the aqueous oxidation of the Si(OH)-Si back bond at a corner site of an H-capped Si10 cluster modelling silicon (111), by ClO⁻ (3 additional explicit water molecules, 1 M etchant, single-step oxidation) was studied in ωB97M-V/C-PCM//B3LYP-D4 (remark: this method missed its lab check; the change with temperature is unreliable; only the oxidant's O transfer was searched, and its Cl transfer may be much faster), where its decadic logarithm of the Eyring–Polanyi rate per bond in s⁻¹ at 80 °C with etchant at 1 mol dm⁻³ equals 5.8.
Within rev-vdW-DF2, NiH(tmeda)Cl adsorbed on Al-terminated NiAl(100) (tmeda: tetramethylethylenediamine) (remark: this method missed its lab check) is found to have a reaction energy of formation from solid nickel and the gases CH$_{4}$, NH$_{3}$, HCl and H$_{2}$ of 0.99 eV.
Within DFT-r2SCAN, P substituting on the Si site at the (211) twin interface in C11b-type MoSi$_{2}$ (solute swapped for a Si atom 2.5 Å from the plane of the boundary, one per 0.85 nm² of boundary area) (remark: not checked against measurements) is found to have a solute segregation energy, referenced to a substitutional site in bulk MoSi$_{2}$ (negative values favour segregation) of -0.03 eV.
Within optB86b-vdW, a bilayer of SnSSe (S-Sn-Se from the bottom) on ZrSe2 in AbC BaC stacking (sites lettered from the bottom, anions in capitals, strained to a common lattice) (remark: not checked against measurements) is found to have a potential step (top vacuum minus bottom vacuum) of 185.7 mV, an interlayer shear mode of rigid layers of 14.0 1/cm and a layer-breathing mode (LBM) frequency for rigid layers of 30.4 1/cm.
Within ωB97X-D3(BJ), the transition state of the gas-phase protolysis MoH2Cp2 + HN(CH3)2 → MoH(N(CH3)2)Cp2 + H2 (singlet pathway) is found to have a bond-breaking Mo···H distance of 2.52 angstrom, an order of the breaking molybdenum-hydrogen bond from Mayer analysis of 0.70, a bond-breaking H···N distance of 1.07 angstrom, an order of the breaking hydrogen-nitrogen bond from Mayer analysis of 0.78, a d(Mo–N) of the forming bond of 2.25 angstrom and a BO_Mayer(Mo–N) of the forming bond of 0.41.
o-HfO$_{2}$ (Pca2_1) anion-codoped with N (1.56% of the anion sites) and F (1.56% of the anion sites) (no applied stress, Hf$_{32}$O$_{62}$NF supercell, polarity inversion in 32 f.u. via the lowest-energy unconstrained route found) was studied in HSE06 on r²SCAN+rVV10 geometries (remark: not checked against measurements), where its energy barrier for polarization reversal equals 68.7 meV per formula unit.
Within ωB97M-V//ωB97X-D3(BJ), the protolytic elimination of HCl from Ta(CH$_{3}$O)(CH$_{3}$)$_{3}$Cl + CH$_{3}$OH to form Ta(CH$_{3}$O)$_{2}$(CH$_{3}$)$_{3}$ in the gas phase is found to have an Eckart tunnelling correction κ for the highest-energy TS at 100 °C of 1.2, an Eckart tunnelling correction κ for the highest-energy TS at 200 °C of 1.1, an Eckart tunnelling correction κ for the highest-energy TS at 300 °C of 1.1 and an Eckart tunnelling correction κ for the highest-energy TS at 400 °C of 1.1.
F-43m AlP containing 3.8×10²⁰ cm⁻³ of Se_P defects (1.56% of P sites) (periodic charge-neutral doping, pristine r2SCAN lattice constants, SOC not included) was studied in LAK on r²SCAN geometries (remark: not checked against measurements), where its height of the Fermi level above the conduction band bottom equals 0.204 eV.
Within DFT-HSE06, Pd on B's site in Al7BN8 (space group Cm) (an ordered alloy) (remark: less sure for a partly filled d or f shell; the host's gap may be too narrow) is found to have a (+1/0) donor level above the valence band of 0.95 eV, a (+1/0) donor level below the conduction band of 4.09 eV, a (0/-1) acceptor level above the valence band of 1.83 eV, a (0/-1) acceptor level below the conduction band of 3.21 eV, a (-1/-2) double acceptor level above the valence band of 2.76 eV and a (-1/-2) double acceptor level below the conduction band of 2.28 eV.
Within HSE06 on r²SCAN geometries, the P-4m2 phase of InAlP$_{2}$ in which carbon substitutes for 12.5% of the indium atoms (1.4×10²¹ dopants per cm³) (ordered alloy host, neutral periodic dopants, undoped r2SCAN lattice kept, Wyckoff site symmetry m, no SOC) (remark: not checked against measurements; another form is close in energy, and other methods may prefer it; one dopant per cell can't show mixed charge states) is found to have a number of free carriers per dopant atom in the host bands of 0.00.
A Pb atom occupying a Cd lattice site (Pb$_\text{Cd}$) in CdTe (total spin moment of 1 μB in the +1 charge state and 0 μB in the 0 charge state) was studied in DFT-r2SCAN (remark: this method missed its lab check), where its (+1/0) donor level above the valence band equals 0.26 eV and its (+1/0) donor level below the conduction band equals 0.92 eV.
the reactant complex of the gas-phase ligand exchange Co(CH2CHCH2)(CO)3 + Al(CH3)3 → Co(CH3)(CO)3 + Al(CH2CHCH2)(CH3)2 (singlet) was studied in ωB97X-D3(BJ), where its entropy change from the isolated reactants at 298 K and 1 bar equals -189.2 J/(mol K), its Co–Al distance for the extra bond between the two reactants equals 2.90 angstrom, its order of the additional cobalt-aluminum bond between the two reacting species from Mayer analysis equals 0.19 and its Hirshfeld charge of the first reactant fragment equals 0.26 e.
Within RPBE//r²SCAN+rVV10, the etch step (*O)3Si(OH) + HF(g) + NH3(g) → (*O)3SiF + H2O(g) + NH3(g) (HF replacing OH, with NH3 as the proton's relay) on α-cristobalite SiO2(101) with 4.9 single silanols per nm² (1.63 nm² cell) (remark: r2SCAN+rVV10 missed its lab check on barriers; a higher saddle may lie on the way; the saddle covers only a later part of the step; the saddle covers only part of the step) is found to have a reverse reaction barrier with the products still adsorbed of 1.13 eV.
An ordered monolayer of the alkene C9H10 (Ge-H* + R-CH=CH2 → Ge-CH2CH2R*, R = benzyl) on 2×1 reconstruction of Ge(100) with one H at each end of every dimer (molecular coverage 3.13 nm⁻², 2 per periodic cell) was studied in rev-vdW-DF2 (remark: this kind of calculation missed its lab check; such changes were mostly too negative), where its work function change upon coating (vacuum level shift, no band bending) equals -0.66 eV.
Within DFT-r2SCAN, one impact of a neutral 50 eV Ar atom on pristine Si(100) in the p(2×2) asymmetric-dimer structure (incident at 75° from the normal, on a line that passes 0.90 Å from Si at the top and 1.96 Å from Si 0.7 Å below the top, slab at 0 K) (remark: not checked against measurements; one trajectory, not a mean; too near zero to tell its sign) is found to have a total-energy difference, final state (relaxed slab, departed species at rest) minus initial state (undisturbed slab, free projectile) of 0.21 eV.
The etch reaction CuCl2(s) + CNCH3(g) → CuCl2(CNCH3)(g) of CuCl$_{2}$ bulk (space group C2/m) was studied in rev-vdW-DF2//r²SCAN+rVV10 (remark: only r2SCAN+rVV10 has a lab check's verdict), where its overall reaction energy per removed atom equals 0.35 eV.
Within r²SCAN-D4//ωB97X-D3(BJ), the gas-phase ligand exchange RuH2(O)F2 + AlH3 → RuH3(O)F + AlH2F (remark: not checked against measurements; a species has a lower, rearranged form) is found to have an enthalpy change of the reaction at 298 K of -205.2 kJ mol⁻¹.
A Ru atom occupying a Si lattice site (Ru$_\text{Si}$) in 4H-SiC (space group #186) (4H structure, defect charge +1, electron spin 1/2, hexagonal silicon lattice position, roughly C1 symmetry) was studied in DD-PBE0 on HSE06 geometries (remark: sensitive to the k-mesh), where its net spin magnetization summed over all C sites equals 0.18 electrons, its net spin magnetization summed over all Ru sites equals 0.67 electrons and its net spin magnetization summed over all Si sites equals 0.14 electrons.
Within r²SCAN on HSE06 geometries, an Y atom occupying a Ge lattice site (Y$_\text{Ge}$) in α-quartz GeO$_{2}$ (space group #152) (charge +2, spin 3/2, about C1 symmetry, nucleus: O with 1 Ge at 1.82 Å and 1 Y at 2.39 Å, 2.9 Å from the atom with the most spin) (remark: a lower, rearranged state exists; a state with opposed spins is lower; the ground state is unsure) is found to have a quadrupolar coupling constant χ of oxygen-17 of -12.7 MHz and a site spin magnetisation (Voronoi-cell integration) of 0.864 electrons.
Within r²SCAN with semicore states, an O atom (bonded to 1 Ga and 2 Zn at 1.81 to 1.94 Å) in a-GaZnO (Ga:Zn = 1:2) (quenched sample no. 3, free of defects) (remark: such values missed their lab check; a learned potential made the glass) is found to have a nuclear quadrupole coupling constant C_Q of ¹⁷O of 4.66 MHz.
Within DFT-r2SCAN, substitutional Zr on the Ni site in amorphous Ni$_{50}$Ta$_{50}$ (arithmetic mean over sites) (remark: a learned potential made the glass) is found to have a Zr Bader charge of 1.15 e, a Zr Bader volume of 13.6 Å^3, a magnetic moment of Zr of 0 Bohr magnetons and a distance from Zr to its nearest neighbor of 2.46 angstrom.
The O atom (of those within 4 Å) whose 1s level changes most at an O vacancy (charge +2) in a-InZnO (In:Zn = 1:5) was studied in HSE06 ΔSCF on r²SCAN geometries (remark: not checked against measurements; a learned potential made the glass; without the cell's charged background, about 0.2 eV higher per unit of positive charge; some sites aren't minima in HSE06; some sites include a lasting rearrangement of the glass), where its average O 1s chemical shift from the mean oxygen binding energy in the defect-free film (25 sites) equals 0.36 eV, its lowest of 25 site-resolved oxygen 1s binding-energy shifts, with the oxygen mean in the defect-free film taken as zero equals -0.68 eV, its O 1s BE shift vs. the defect-free film's O mean (highest of 25 sites) equals 0.92 eV, its O 1s core-level binding energy shift relative to the O average in the defect-free film, averaged over the 3 sites bonded to 2 In and 2 Zn equals 0.19 eV, its O 1s core-level binding energy shift relative to the O average in the defect-free film, averaged over the 11 sites bonded to 1 In and 3 Zn equals 0.38 eV and its O 1s BE shift vs. the defect-free film's O mean (average of the 9 sites with 4 Zn as bonded neighbors) equals 0.37 eV.
Within HSE06 on r²SCAN geometries, an O atom (bonded to 2 In and 1 Ga; 3.00 Å from the defect) at an O vacancy (charge +2; the missing O was bonded to 3 In and 1 Ga; nearest metals In at 2.3 Å, In at 2.4 Å, Ga at 2.4 Å, In at 2.5 Å and Ga at 3.7 Å) in a-InGaZnO (In:Ga:Zn = 3:2:1) (remark: such values missed their lab check; a learned potential made the glass) is found to have a nuclear quadrupole coupling constant C_Q of ¹⁷O of 5.47 MHz.
Within DFT-r2SCAN, an O atom (bonded to 2 In and 2 Ga; 3.59 Å from the defect) at interstitial H (charge -1; as a hydroxyl; nearest metals In at 2.7 Å, Zn at 2.7 Å, Ga at 2.8 Å, Zn at 2.8 Å and Zn at 3.3 Å) in a-InGaZnO (In:Ga:Zn = 5:1:6) (remark: such values missed their lab check; a learned potential made the glass; it may ionize in a larger cell; metals trap two of the electrons, and in HSE06 such forms are almost never as stable as charge +1) is found to have a nuclear quadrupole coupling constant C_Q of ¹⁷O of 3.14 MHz and a quadrupolar asymmetry of 0.70.